## Si4GeSn3 (space group Cm)
LDA results
remark: doubtful: it includes the strain energy of another functional's geometry
enthalpy of formation: 0.1 eV atom⁻¹

## Hf2InC (space group R-3m)
PET-OMat-S (machine-learned potential) results
enthalpy of formation: -0.7 eV atom⁻¹

## AuYO₂ (space group R3̄m)
SCAN+rVV10 results
enthalpy of formation: -2.5 eV atom⁻¹

## WNb₅C₃N₃ (space group P3m1)
TPSS results
enthalpy of formation: -0.8 eV atom⁻¹